When the C interstitial near the SiO2/4H-SiC(1-100) interface (host: amorphous SiO2, depth from interface 2: 1.0 Å, coordination at charge +2: 1 C + 3 Si, at charge -2: 1 C + 2 Si) is calculated with HSE06 (remark: one site in one model; this method missed its lab check), the isotropic C-13 hyperfine coupling of the atom with the most spin at charge state -1 is 65.5 MHz.
When the second transition state of water-phase Si-N scission in the silicon nitride model SiH(OH)2-NHSiH3 by a H3PO4/H3O⁺ etchant (3 further explicit waters, etchant at 1 mol/L, its parts already together, associative path; at this point: Si-N breaks) is calculated with ωB97M-V/SMD//B3LYP-D4, the WBI(Si–N_leaving) is 0.19, the charge of the central Si in Knizia's intrinsic atomic orbital scheme is 1.66 e and the partial charge on the leaving nitrogen from intrinsic atomic orbital analysis is -0.99 e.
We ran LAK on r2SCAN geometries on diamond (Fd-3m) with Ge on 3.12% of the C sites (5.5×10²¹ cm⁻³) (periodic array of neutral dopants, at the undoped r2SCAN lattice, no spin-orbit coupling) (remark: not checked against measurements) and found that its doped-to-undoped conduction band velocity ratio at the filling level for one electron per dopant, corrected for supercell band folding is 0.97, its conduction-band unfolding weight at the nominal Fermi energy for one electron per impurity is 89 %, its fraction of conduction-band weight on germanium at the level one electron per dopant would fill to is 6.9 % and its replaced-atom character of the undoped conduction band at the energy corresponding to a filling of one electron per dopant is 3.1 %.
We ran PBEsol on HSE06 geometries on the Ge-O pair (Ge_La–O_i) in A-type La2O3 (charge 0, spin 1/2, about C1 symmetry, nucleus: La with 7 O at 2.36 to 2.72 Å, 2.49 Å from the atom with the most spin) (remark: this charge is never the stable one; the isotropic part lacks core polarization) and found that its ¹³⁹La isotropic hyperfine coupling constant is 58.5 MHz and its b(¹³⁹La) (A∥ = a_iso + 2b) is 30.2 MHz.
We ran HSE06 on r2SCAN+rVV10 geometries on monoclinic (P21/c) Hf0.75Zr0.25O2 with Sc on 6.25% of the cation sites and compensating vacancies on 1.56% of the O sites (stress-free, one quasi-random Hf23Zr7Sc2O63 cell) (remark: not checked against measurements) and found that its energy difference from the polar Pca2_1 phase, E − E(Pca2_1) is -68.4 meV per formula unit.
When adsorbed Si2H6 → adsorbed SiH3SiH2 + adsorbed H on Ru(10-15) bearing 2.4 Me-amd ligands per nm² (1.69 nm² cell, Me-amd: N,N'-dimethylacetamidinate) is calculated with harmonic transition-state theory on r2SCAN+rVV10//rev-vdW-DF2 (remark: the same calculation in rev-vdW-DF2 missed its lab check on clean surfaces' barriers; an adsorbate has partly split; an adsorbed state may be short-lived), the log₁₀(k_−1/s⁻¹), reverse step, per site with θ = 1 for each reacting adsorbate, T = 300 °C is 7.9.
When a Be interstitial in diamond cubic Si in Fd-3m (charge +1, spin 1/2, about D3d symmetry, nucleus: Si with 4 Si at 2.35 to 2.36 Å, 3.56 Å from the atom with the most spin, mean of 6 alike) is calculated with r2SCAN on HSE06 geometries, the spin density integrated over the atom's Voronoi cell is 0.021 electrons.
When rock salt AlN with As on 4.17% of the anion sites (Al48N46As2 supercell, cell shape and volume relaxed to zero stress) is calculated with PBEsol (remark: not checked against measurements), the a-axis lattice parameter is 4.112 Å.
We ran DLPNO-CCSD(T)/CBS//B3LYP-D4 plus ωB97M-V/SMD solvation on the aqueous reaction HOCl + H15FOSi10 (SMILES O[Si]1(F)[SiH]2[SiH2][SiH]3[SiH2][SiH]([SiH2]2)[SiH2][SiH]1[SiH2]3) → HCl + H15FO2Si10 (SMILES O[Si]1(F)O[SiH]2[SiH2][SiH]3[SiH2][SiH]([SiH2]2)[SiH2][SiH]1[SiH2]3) (undissociated molecules at 1 mol/L in pure water, no explicit solvent) (remark: checked against only a few measurements) and found that its G(products) − G(reactants) at 25 °C is -433.6 kJ/mol.
We ran PBEsol on In_i diffusion in rhombohedral perovskite LaAlO3 (path: the lowest for long-range travel within one plane, charge +1) (remark: rough, as the host's stress is far from linear; depends on the cell's size; a rival form or path lies close; not checked against measurements) and found that its lowest principal value of the migration dipole tensor, P_saddle − ⟨P_ground⟩ with the ground state averaged over its orientations (positive when it dilates the lattice) is -8.5 eV, its intermediate principal value of the saddle-point elastic dipole tensor relative to the orientation-averaged ground state (positive = expansive) is -0.5 eV and its max. principal value of the migration dipole tensor, transition state minus orientational average of the ground state (> 0 for expansion) is 27.0 eV.
When PF3 adsorbed on Ni-terminated δ-Ni2Si(100) (axes b < a < c) precovered with 15.3 Si per nm² (1.05 nm² cell) is calculated with RPBE//rev-vdW-DF2 (remark: the same calculation in rev-vdW-DF2 missed its lab check on clean surfaces; it binds differently on the clean surface), the ΔΔE_ads vs. clean surface (positive = weaker binding) is 1.33 eV.
We ran RPBE ΔSCF on r2SCAN+rVV10 geometries on a C atom (bonded to O and Co) of intact adsorbed Co(CO)3(NO) on pristine Mo(110) (0.89 nm⁻² coverage) (remark: not checked against measurements) and found that its C 1s BE shift (adsorbate-free surface WF added, ref. C bound to O and Co in Co(CO)3(NO) gas) is -3.38 eV.
We ran r2SCAN on a Zn atom (bonded to 4 O; 2.90 Å from the defect) at an O vacancy with one H 2.2 Å away (charge -1; as H on metal; the missing O was bonded to 4 Zn; the metals nearest to the vacant site are Zn at 1.6 Å, Zn at 1.6 Å, Zn at 1.9 Å, Zn at 2.3 Å and Zn at 3.4 Å) in amorphous indium-zinc oxide (1:5 In:Zn) (remark: such values missed their lab check; a learned potential made the glass; it may ionize in a larger cell; metals trap two of the electrons, and in HSE06 such forms are almost never as stable as charge +1) and found that its QCC C_Q for Zn-67 is -16.7 MHz and its EFG asymmetry parameter η is 0.65.
We ran r2SCAN on a Ga atom (bonded to 5 O; to 4 O without the defect; 3.81 Å from the defect) at an O vacancy with one H 2.9 Å away (charge -1; as H on metal; the missing O was bonded to 4 Ga; the metals nearest to the vacant site are Ga at 1.4 Å, Ga at 1.5 Å, Ga at 2.4 Å, Ga at 3.5 Å and Ga at 3.8 Å) in amorphous In-Ga oxide (In:Ga = 1:5) (remark: such values missed their lab check; a learned potential made the glass; metals trap two of the electrons, and in HSE06 such forms are almost never as stable as charge +1) and found that its ⁷¹Ga quadrupolar coupling constant C_Q is 18.5 MHz and its EFG asymmetry parameter η is 0.38.
When the N-N pair (N_O–N_O) in c-In2O3 (charge +1, C2 symmetry, local vibrational mode: the only one, mainly a stretch of N-N) is calculated with HSE06 at r2SCAN's lattice (remark: its lab check passed, but had no case like this), the harmonic frequency is 1075 1/cm.
When an O atom (of a hydroxyl; neighbours In at 2.20 Å (which has 6 O), In at 2.22 Å (6 O), In at 2.37 Å (6 O); H at 1.020 Å; 1.02 Å from the defect) at interstitial H (charge -1; as a hydroxyl; nearest metals In at 2.5 Å, In at 2.5 Å, In at 2.7 Å, Zn at 2.8 Å and In at 2.9 Å) in amorphous In-Zn oxide (In:Zn = 1:1) is calculated with r2SCAN (remark: such values missed their lab check; a learned potential made the glass; it may ionize in a larger cell; metals trap two of the electrons, and in HSE06 such forms are almost never as stable as charge +1), the ¹⁷O quadrupole coupling constant (C_Q) is -4.63 MHz and the EFG asymmetry parameter η is 0.24.
When a Re-on-Si substitution in 4H-SiC (4H polytype, charge 0, spin 1/2, on the hexagonal site of Si, about Cs symmetry, nucleus: Si with 4 C at 1.88 to 1.90 Å, 3.1 Å from the atom with the most spin, mean of 2 alike) is calculated with PBEsol on HSE06 geometries (remark: a mean over unlike nuclei or directions; the isotropic part lacks core polarization), the ²⁹Si isotropic hyperfine coupling constant is -45.9 MHz and the ²⁹Si anisotropic HFCC A_aniso (A∥ = A_iso + 2A_aniso) is -3.89 MHz.
We ran r2SCAN on an O vacancy near the HfO2/In-terminated InP(001) interface (3.3 Å into the amorphous HfO2 from interface 1, the upper cation-terminated (001) face of InP against HfO2, at a site bonded to 4 Hf) (remark: one site in one model; not converged with the cell's size; a lower structure may be missing; the same calculation in HSE06 missed its lab check) and found that its effective U for charge state +1 is -2.59 eV.
We ran optB86b-vdW on r2SCAN geometries on Mo migration by the vacancy mechanism in NbSi2 in P6222 (on Nb's site, paired with a vacancy of Nb, rich limits set by the pure elements or spontaneous vacancies, ignoring other compounds) (remark: the same calculation in r2SCAN missed its lab check; an upper bound; diffusion in real samples may be far faster) and found that its Q with thermal equilibrium vacancies (Nb-rich limit) is 8.45 eV and its Q with thermal equilibrium vacancies (Si-rich limit) is 6.85 eV.
We ran LC-ωPBE-D3(BJ)/SMD//B3LYP-D4 on the reaction of Si(OH)2F-OH with HF and H3PO4 in water that cleaves its Si-O bond (3 additional explicit water molecules, 1 M preassociated etchant, associative pathway) (remark: this method missed its lab check) and found that its Gibbs free energy of association of the separated reactants into the reactant complex at 25 °C is 25.2 kJ/mol, its relative Gibbs energy of TS1 (Si-F bond forming and H transfer, 25 °C, separated reactants taken as zero) is 46.1 kJ/mol, its Gibbs free energy of the first intermediate (adduct) relative to the separated reactants at 25 °C is 13.6 kJ/mol, its second-intermediate free energy referenced to the free reactants (adduct, 25 °C) is 27.0 kJ/mol, its free energy of adduct intermediate IM3 with respect to the isolated reactants at 25 °C is 16.9 kJ/mol and its TS3 free energy vs. free reactants (Si-O bond rupture, 25 °C) is 31.2 kJ/mol.
When the reaction 1/2 Br2(g) → Br(surface) on Ag(111) slab, initially bare, with Br surface coverage of 3.5 atoms per square nanometre (0.86 nm^2 surface supercell) is calculated with r2SCAN+rVV10 (remark: this method missed its lab check), the mean ΔE_rxn from zero up to this coverage is -1.97 eV and the average reaction energy from 1.2 per nm² to this coverage is -1.97 eV.
We ran HSE06-D3(BJ)//r2SCAN+rVV10 on the reaction Br* + H* → HBr(g) (recombinative desorption) at an adatom and the nearest rest atom (Ge-Br and Sn-H) on Ge(111)-2×2 adatom surface, otherwise clean (periodic surface cell, 1.66 nm²) (remark: not checked against measurements) and found that its reaction energy to the separated products is 1.30 eV, its reaction energy, final state = products on the surface before desorption is 0.97 eV and its energy of desorption of the gaseous product is 0.33 eV.
When gaseous NbCl4(OSiMe3) (name: tetrachloro(trimethylsiloxo)niobium) is calculated with G0W0@ωB97X-D3(BJ)//ωB97X-D3(BJ) (remark: not checked against measurements), the EB of occupied level 19 (numbered from the HOMO, degenerate levels grouped) is 24.4 eV, the EB of occupied level 20 (numbered from the HOMO, degenerate levels grouped) is 25.0 eV and the EB of occupied level 21 (numbered from the HOMO, degenerate levels grouped) is 30.4 eV.
When a Hg-on-Ga substitution in CuAu-type In0.5Ga0.5As (In and Ga in alternate (001) planes (the real alloy is mostly random), charge -1, atom: As with 1 Ga at 2.42 Å, 2 In at 2.59 Å and 1 Hg at 2.63 Å, 2.6 Å from the defect) is calculated with PBEsol ΔSCF on r2SCAN geometries (remark: such values missed their lab check; one k-point can split like atoms by about 0.3 eV), the As 3d core-level shift relative to the perfect crystal is -0.45 eV.
When B_i diffusion in VC in Fm-3m (p(B2H6) = p(H2) = 1 bar, assuming a dilute solution and no compound formation) is calculated with PBEsol + harmonic transition-state theory on rescaled r2SCAN geometries and vibrations (remark: not checked against measurements; run without spin, though r2SCAN would give the crystal moments), the log₁₀ of the permeability Φ (atoms m⁻¹ s⁻¹) at 100 °C is -26.3 and the log₁₀ of the permeability Φ (atoms m⁻¹ s⁻¹) at 400 °C is -2.2.
We ran r2SCAN on the Si-vacancy pair (Si_Ga–V_Ga) in hexagonal GaN (charge -2, C1 symmetry, local vibrational mode: the 4th highest of 6 found about its light atoms, in a phonon gap) (remark: its lab check passed, but had no case like this; the defect has a further local mode, which wasn't calculated) and found that its Δω_harm (²⁸Si→³⁰Si at defect Si) is -3.4 1/cm and its change in harmonic vibrational frequency upon ¹⁵N labeling of one ¹⁴N located 1.69 Å from the Si of the defect is -5.0 1/cm.
When the polar Pca2₁ phase of HfO2 with 12.5 cat.% La and F on 6.25% of anion sites (σ = 0, Hf28La4O60F4 SQS (one configuration), monodomain, direction 1 = longest axis, direction 3 = +P defined from the fluorite structure) is calculated with r2SCAN+rVV10 (remark: not checked against measurements), the piezoelectric charge coefficient (d33) is -1.4 pm/V, the piezoelectric charge coefficient (d31) is -3.3 pm/V, the piezoelectric charge coefficient (d32) is -1.3 pm/V, the piezoelectric charge coefficient (d15) is -2.1 pm/V, the piezoelectric charge coefficient (d24) is 7.0 pm/V and the effective piezoelectric coefficient d33,f of a clamped film along c is -3.01 pm/V.
When Sn_i diffusion in Ti3SiC2 in P63/mmc is calculated with PBEsol on r2SCAN geometries (remark: not checked against measurements), the in-plane migration barrier, (001) plane is 1.41 eV and the transition-state solution energy of Sn, highest saddle, vs. elemental bulk Sn is 2.88 eV.
When an O antisite on the N site in sinoite (Si2N2O) (total magnetic moment 1 μB for q = 0 and 0 μB for q = -1, metastable configuration at q = -1) is calculated with r2SCAN (remark: one charge is never the lowest (negative U); this method missed its lab check), the acceptor ionization energy (-1/0) is 3.87 eV and the acceptor level (-1/0) below Ec is 1.76 eV.
We ran ωB97M-V/SMD//B3LYP-D4 on aqueous H2SO5 oxidation of the Ge–H bond in the SiGe model cluster GeH2(SiH3)–H (1 mol dm⁻³ preassociated etchant, 3 further water molecules treated explicitly, oxidation in one elementary step) (remark: this method missed its lab check; probably too high, as this functional overestimates saddles with a long O-O bond) and found that its relative Gibbs energy of the TS referenced to separated reactants (Ge-O forms, H-O forms, Ge-H breaks, O-O breaks, H transfers, 25 °C) is 133.3 kJ/mol.
When a C atom (bonded to 2 H, N and C; one of 4 alike) of intact adsorbed Hf(NEtMe)4 on clean (100) surface of MgO (0.71 nm⁻² coverage) is calculated with r2SCAN on r2SCAN+rVV10 geometries, the ground-state QTAIM charge of C is 0.41 e, the q_Bader(C) with the core hole (hole charge included) is -0.73 e, the adsorbate's uptake of Bader electrons in response to core ionisation (overstates the charge transfer) is 0.12 and the range of initial-state C 1s core-level shifts among like atoms (max − min) is 0.55 eV.
When the gas-phase dissociative electron attachment e⁻ + BCl2(NHtBu) → BCl2 + NHtBu⁻ is calculated with CCSD(T)//ωB97X-D3(BJ) (remark: not checked against measurements), the minimum energy thermochemically required for the reaction at 0 K is 4.76 eV.